Computed values

bare (111) slab of bixbyite-phase Y₂O₃, C atom (in C5HF6O2; bonded to H and 2 C) of reacted hexafluoroacetylacetone (enol) (split into C5HF6O2 (on Y) and H (on O)), surface coverage 0.52 nm⁻²; PBEsol ΔSCF on r2SCAN+rVV10 geometries (remark: not checked against measurements; other products may be lower; less sure, as electrons probably drifted into a level that the hole pulls down); ΔBE(C 1s) vs. C bonded to H and 2 C in Hhfac(g): -1.51 eV